{"formula": "BaMnO3", "sg": "P63mc, #186", "case": "ε_biax = +1.5% in the (0001) plane", "xc": "DFT (PBEsol)", "maximum local spin moment [μB]": 2.697, "total energy per atom referenced to zero strain [meV/atom]": 3.049, "mean in-plane stress σ∥ (positive = tensile) [GPa]": 2.747, "experiment": "unstrained BaMnO3 (hexagonal, P63/mmc): ordered moment = 3 μB (for Mn, 1.8 K)"}
{"formula": "WReSe4", "sg": "P-6m2", "xc": "PBE+D3(BJ)", "remark": "doubtful", "maximum local spin moment [μB]": 0.322}
{"formula": "Co2Ag2AlAs", "sg": "P3m1, #156", "xc": "DFT-LDA", "remark": "doubtful", "maximum local spin moment [μB]": 0.000}
{"formula": "CrI3", "case": "two-dimensional (2D) nanosheet", "xc": "RPBE", "maximum local spin moment [μB]": 3.373}
{"formula": "SrCaFe2O6", "sg": "P4/mmm", "xc": "DFT (PBEsol)", "maximum local spin moment [μB]": 2.831}
{"formula": "La2FeAlO6", "sg": "Fm-3m, #225", "xc": "HSE06 hybrid DFT", "maximum local spin moment [μB]": 4.000}
{"formula": "Eu3MoC7", "sg": "Cmcm, #63", "xc": "PBE+U", "maximum local spin moment [μB]": 6.720}
{"formula": "ScBiMn2O6", "sg": "R3, #146", "case": "uniaxial [0001] strain of +3.6%, laterally clamped", "xc": "PBE0", "maximum local spin moment [μB]": 4.359}